Q: What does optB86b-vdW give for Bi2Ac2BaS (No. 164)?
A: The formation energy is -1.37 eV/atom.

Task: estimate the r²SCAN+U result for Co2P4O13 (No. 11).
Answer: formation energy -1.98 eV/atom

Q: What does PBEsol give for Ti3Sb (No. 223)?
A: The formation energy is -0.43 eV/atom.

Q: What does r²SCAN+U give for CrZn3HgCl8 (No. 5)?
A: The formation energy is -1.21 eV/atom.

Q: What does r²SCAN+rVV10 give for MgBaGe (No. 129)?
A: The formation energy is -0.66 eV/atom.

Q: What does r²SCAN give for Ba4NaB3N6 (No. 229)?
A: The formation energy is -1.18 eV/atom.

Task: estimate the r²SCAN+rVV10 result for Ba2SrWO6 (R-3).
Answer: formation energy -3.06 eV/atom

Task: estimate the r²SCAN result for NaTiO2F (Pna21).
Answer: formation energy -3.14 eV/atom

Task: estimate the r²SCAN result for NaMgBi (P-62m).
Answer: formation energy -0.46 eV/atom

Task: estimate the r²SCAN+rVV10 result for SrSb3 (C2/m).
Answer: formation energy -0.61 eV/atom

Task: estimate the r²SCAN result for ZrAg2Cd (Fm-3m).
Answer: formation energy -0.10 eV/atom

Q: What does r²SCAN give for NaYS4 (P4/nbm)?
A: The formation energy is -1.38 eV/atom.

Task: estimate the r²SCAN+U result for CoRuO4 (I41md).
Answer: formation energy -1.15 eV/atom

Task: estimate the r²SCAN result for BaIr2O6 (P-31m).
Answer: formation energy -1.41 eV/atom

Task: estimate the r²SCAN result for Fe2Li2OSe3 (No. 5).
Answer: formation energy -1.04 eV/atom

Q: What does r²SCAN give for BiPbCsF6 (No. 46)?
A: The formation energy is -2.61 eV/atom.